Computed values

We ran r2SCAN+SOC on TiAg2F8 (P-3m1) and found that its calculated band gap is 0.00 eV.